When Ti4Co7Sn6 intermetallic (R-3m) is calculated with DFT (r2SCAN), the average Ti Bader charge is 1.32 e, the average Co Bader charge is -0.49 e and the average Sn Bader charge is -0.31 e.